Simulation summary

aqueous-phase HCl attack cleaving the Ti–N linkage of the Ti(OH)$_3$-NHTi(OH)$_3$ cluster representing an oxidized titanium nitride surface (microsolvated by 3 additional H2O, c(preassociated etchant) = 1 mol/L, entering ligand first adds to the metal center) was studied in LC-ωPBE-D3(BJ)/SMD//B3LYP-D4 (remark: this method missed its lab check; rough, as its top isn't a saddle; the metal has fewer neighbors than in many solids, so may react far more easily than its film; the metal may hold too few waters; ωB97M-V's barriers on metals are below measured ones; forms with a further bridge, which can be much lower, were left out), where its overall free-energy barrier ΔG‡ (25 °C, largest climb from the reactants or any earlier minimum) equals 26.6 kJ/mol and its log10 k (Eyring, per bond, k in s⁻¹, 25 °C, 1 M preassociated etchant) equals 8.1.
A C atom (bonded to 2 H, C and S) of intact adsorbed EtSH on pristine β-Si$_3$N$_4$(10$\bar{1}$0) (adsorbed at a surface density of 0.76 × 10¹⁴ per cm²) was studied in r2SCAN on r2SCAN+rVV10 geometries (remark: less sure, as electrons probably drifted into a level that the hole pulls down), where its Bader charge of C with the core hole (hole charge included) equals -1.02 e and its number of electrons gained by the adsorbate on core-hole formation from Bader analysis, which overestimates the charge transfer equals 0.19.
Within DFT (r2SCAN), the Zn$_{\mathrm{In}}$–Mg$_{\mathrm{In}}$ center in bixbyite In$_2$O$_3$ (lowest-energy configuration for each charge state) (remark: not checked against measurements) is found to have a relaxation volume in charge state 0 of -7.9 Å^3, a minimum dE_f/dε over defect orientations for biaxial tensile strain in the (001) plane, charge state 0 of 44 meV/%, a largest (most positive or least negative) strain derivative of the formation energy among defect orientations, (001) biaxial tension, q = 0 of 161 meV/%, a strain derivative of the defect formation energy for uniaxial stress along [110] (tensile strain positive), charge state 0, minimum over defect orientations of 9 meV/% and a rate of change of the formation energy with uniaxial-stress tensile strain along [110], q = 0, highest value over orientations of 83 meV/%.
Within r2SCAN+rVV10 on rev-vdW-DF2 geometries, an ordered monolayer of the phosphonic acid C6H7O3P (R-PO(OH)2 → RPO3H* + ½ H2, R = phenyl) on bare Ta(110) (remark: not checked against measurements; a small difference, which magnifies errors; at one density or more, a ring has leant over, and binds through its carbons; at one density or more, a proton has passed between the heads, so the equation gives their average form) is found to have a reaction energy per additional molecule as coverage goes from 3.72 to 4.35 nm⁻² (negative if favourable) of -1.5 eV.
The reaction Sc-O + HF → Sc-F + H-O of one molecule with one Sc-O bond in amorphous-phase Sc$_2$O$_3$ (representative Sc–O bond of 2.04 Å, attacked Sc 5-coordinated by O, leaving O bonded to 4 Sc at 88°, 89° and 134° to the bond, pristine glass before the molecule arrives) was studied in r2SCAN+rVV10 (remark: a learned potential made the glass), where its net charge on the attacked Sc by Bader partitioning equals 2.00 e and its q$_{Bader}$(leaving O) equals -1.42 e.
The point defect Br$_{\mathrm{O}}$ in beta-Ga$_2$O$_3$ (space group C2/m, No. 12) (O site type: 3 × Ga at mean 1.91 Å, spin polarization 0 μB at q = +3 and 1 μB at q = +2) was studied in DD-r2SCAN (remark: one charge is never the lowest (negative U); such values missed their lab check), where its ΔE$_{rel}$ at q = +2, initial geometry q = +3 equals 2.96 eV.
octafluorocyclobutane adsorbed on bare AlN(10-10) (molecular adsorbate, areal density 1.08 nm⁻²) was studied in r2SCAN+rVV10, where its shortest bond from adsorbate F to surface Al equals 2.15 Å and its largest change in C-F bond length on adsorption equals 0.037 Å.
Within DFT (PBEsol), the band of the bend of SnH bonded to three Si (2 modes per cell) at the reacting site after the step AsH3(g) → AsH2* + H* (at the two atoms of one dimer (bare Si and bare Sn)) on bare silicon (001) surface with a 2×1 reconstruction (cell area 2.4 nm²) (remark: not checked against measurements; the product may have lower forms; rough, from few k-points) is found to have an I$_{IR}$ per cell (in-plane, x + y) of 780 km/mol.
Within ωB97M-V/C-PCM//B3LYP-D4, Si nitride Si-N bond cleavage by HF$_2$⁻ (SiF$_3$-NHSiH$_3$ cluster, aqueous phase) (4 extra explicit H2O, [etchant] = 1 M, associative pathway) (remark: this method missed its lab check; in ωB97M-V/SMD it lies below a neighboring minimum, so is no barrier from that side) is found to have a G$_{rel}$ of the Si–F bond-forming, H-transfer transition state TS1 (25 °C, zero at separated reactants) of 28.0 kJ/mol, a ΔG‡(TS2, H transfer) measured from the separated reactants at 25 °C of 2.1 kJ/mol and a TS3 free energy referenced to the free reactants (Si-O bond making, 25 °C) of -5.7 kJ/mol.
the reaction SiHCl3* → SiCl3* + H* on Ni-terminated δ-Ni2Si(100) (axes b < a < c) precovered with 13.4 Si per nm² (1.05 nm² cell) was studied in optB88-vdW//rev-vdW-DF2 (remark: not checked against measurements; the surface itself rearranges), where its reaction energy E$_{rxn}$, non-interacting separate adsorbates equals -1.18 eV.
Within r2SCAN+rVV10, a free-standing (100) film of 6 cation layers cut from polar orthorhombic (Pca21) Hf0.5Zr0.5O2 (polar axis c, Hf and Zr in alternate planes, 1×2 cell, bare, doped with 1 La for Hf and 1 F for O per 51 Å² cell, dopants in the middle layers) (remark: not checked against measurements; its sign can depend on which middle layer the dopants took) is found to have a doping-induced shift in the vacuum-level offset (high-E$_{vac}$ side minus low-E$_{vac}$ side, as assigned before doping) of -0.35 eV.
Within harmonic transition-state theory on RPBE//rev-vdW-DF2, the reaction MoH2Cp2* + H* → MoH2(Cp)* + CpH* on Mo(110) precovered with 4.6 H per nm² (surface cell area 1.75 nm²) (remark: an adsorbate's ring lies on the surface, and has nearly left its metal; the barrier may be too low, as DFT didn't follow the whole path; DFT didn't follow the whole path; may be too fast, as any rise to the separated fragments isn't counted) is found to have a log10 of the forward rate constant in s⁻¹ at 200 °C, per site at unit coverages of 0.8 and a log10 of the forward rate constant in s⁻¹ at 300 °C, per site at unit coverages of 2.9.
Within hybrid DFT (HSE06), the point defect Zr$_{\mathrm{Y}}$ in bixbyite Y$_2$O$_3$ (charge 0, spin 1/2, on the Y site with 6 O at a mean 2.28 Å, about C3 symmetry, nucleus: Zr with 6 O at 2.17 to 2.25 Å, part of the defect and with the most spin) (remark: hardly checked against measurements for such a metal; much of the isotropic part may be the PAW potential's error; the isotropic part is numerically unsure by about 3 MHz; the orbital term is left out, and may be large; the isotropic part lacks core polarization) is found to have an isotropic hyperfine parameter a for zirconium-91 of -58.3 MHz.
C-doped BAs (F-43m, 6.25% of B sites substituted, 2.3×10²¹ cm⁻³) (regularly spaced neutral dopants, constrained to the pristine r2SCAN cell, no SO coupling) was studied in TASK on r2SCAN geometries (remark: not checked against measurements; the band is ill-defined at some k-points; the mass is rough, as the band is strongly mixed), where its band velocity at the Fermi surface normalized to the undoped band's (corrected for the dopant array's band folding) equals 0.89.
the gas-phase dissociative electron attachment e⁻ + Al(CH2SiMe3)Cl2 → AlCl2 + CH2SiMe3⁻ was studied in CCSD(T)//ωB97X-D3(BJ) (remark: not checked against measurements), where its thermodynamic threshold energy at 0 K equals 2.75 eV.
O interstitial near the o-Hf$_{0.5}$Zr$_{0.5}$O$_2$(100)/a-SiO$_2$ interface (5.6 Å into the orthorhombic Hf0.5Zr0.5O2 from interface 2, bonded to 2 Hf + 1 O at charge 0, bonded to 2 Hf + 1 Zr at charge -2, Fermi level at the VBM of orthorhombic Hf0.5Zr0.5O2, against O2 molecules) was studied in HISS (remark: one site in one model; not checked against measurements), where its formation energy of the defect with charge q = 0 equals 1.60 eV, its formation energy of the defect with charge q = -1 equals 5.16 eV and its formation energy of the defect with charge q = -2 equals 7.42 eV.
Substitutional Hf (Au site) at the 1/2⟨110⟩ dislocation of edge character in Au (space group Fm$\bar{3}$m, No. 225) (Burgers vector b = 1/2⟨110⟩, ξ = ⟨112⟩, glide on (111), linear defect density of 1 per 10.0 Å) was studied in RPBE on PBEsol geometries (remark: the same calculation in r2SCAN missed its lab check in other metals), where its E$_b$ to the dislocation, positive if attractive equals 0.06 eV.
Within rev-vdW-DF2, RuCp2 adsorbed on bare Co(0001) (coverage 1.19 per nm², intact) (remark: partly dissociated, with a bond stretched by over 18%; at best metastable, as a reacted form is lower in r2SCAN+rVV10) is found to have a shortest bond from adsorbate Ru to surface Co of 2.36 Å.
An ordered monolayer of the phosphonic acid C10H6F17O3P (R-PO(OH)2 → RPO3H* + ½ H2, R = 1H,1H,2H,2H-perfluorodecyl) on clean copper (110) surface (molecules packed at 3.19 per nm², 2 to a cell) was studied in r2SCAN+rVV10 on rev-vdW-DF2 geometries (remark: not checked against measurements; a thicker slab binds a little more weakly), where its grafting energy per molecule from the vapour onto the ungrafted surface (favourable when negative) equals -3.11 eV.
An ordered monolayer of the phosphonic acid C6H2F5O3P (R-PO(OH)2 → RPO3H* + ½ H2, R = pentafluorophenyl) on bare W(110) was studied in rev-vdW-DF2 (remark: not checked against measurements; a small difference, which magnifies errors), where its reaction energy per additional molecule as coverage goes from 2.83 to 3.54 nm⁻² (negative if favourable) equals -3.4 eV and its reaction energy per additional molecule as coverage goes from 3.54 to 4.04 nm⁻² (negative if favourable) equals -4.1 eV.
Within hybrid DFT (HSE06), the Si$_{\mathrm{Ga}}$–Si$_{\mathrm{Ga}}$ center in zinc-blende GaP (space group F$\bar{4}$3m, No. 216) (charge +1, spin 1/2, about C2v symmetry, nucleus: Si with 4 P at 2.28 to 2.31 Å, part of the defect and with the most spin, mean of 2 alike) is found to have a N↑ − N↓ in the atom's Voronoi cell of 0.169 electrons, a s-projected spin magnetization within the atom's PAW sphere of 0.036 electrons, a N$_p$↑ − N$_p$↓ in the atom's PAW sphere of 0.035 electrons and a d-projected spin magnetization within the atom's PAW sphere of 0.007 electrons.
Within PBEsol on HSE06 geometries, the point defect Y$_{\mathrm{Ti}}$ in rutile TiO$_2$ (charge 0, spin 1/2, about C1 symmetry, nucleus: O with 3 Ti at 1.95 to 1.99 Å, 2.73 Å from the atom with the most spin) is found to have a ¹⁷O hyperfine coupling (A$_{xx}$ + A$_{yy}$ + A$_{zz}$)/3 of -4.14 MHz, an anisotropic part b of the ¹⁷O hyperfine interaction (A∥ = a$_{iso}$ + 2b) of -6.30 MHz and a N↑ − N↓ in the atom's Voronoi cell of 0.039 electrons.
Within DFT (r2SCAN), an In atom (bonded to 7 O; 3.90 Å from the defect) at an O vacancy holding one H (charge -1; as H on metal; the missing O was bonded to 1 In, 2 Ga and 1 Zn; nearest metals Ga at 1.6 Å, Ga at 1.6 Å, Zn at 2.1 Å, In at 2.1 Å and In at 3.7 Å) in amorphous In-Ga-Zn oxide (In:Ga:Zn = 2:1:1) (remark: not checked against measurements; a learned potential made the glass; it may ionize in a larger cell; metals trap two of the electrons, and in HSE06 such forms are almost never as stable as charge +1; without the cell's charged background, about 0.2 eV higher per unit of positive charge; with the core hole its sign may differ) is found to have an In 1s binding energy shift without final-state effects, relative to the In average in the defect-free film of 0.00 eV and an initial-state indium 1s core-electron binding energy minus that of the same atom without the defect of -0.14 eV.
Within r2SCAN with half a core hole, an O atom (neighbours Zn at 1.95 Å (which has 4 O), Zn at 1.97 Å (4 O), Zn at 2.01 Å (4 O), In at 2.28 Å (5 O)) in amorphous In-Zn oxide (In:Zn = 1:3) (defect-free, quenched sample 5, 1 eV broadening, energy scale calibrated to ZnO's measured peak) (remark: such values missed their lab check; a learned potential made the glass) is found to have a leading-edge position of the O K-edge XAS at σ$_{abs}$ = 0.25 Mb of 531.62 eV, an E$_{centroid}$ (O K-edge XAS, 528–548 eV) of 538.57 eV, a position of the 1st of 3 absorption peaks at the O K edge of 534.1 eV, an O K-edge XAS peak position (peak 2 of 3) of 536.2 eV and an oxygen K-edge NEXAFS peak position (3rd peak out of 3) of 539.2 eV.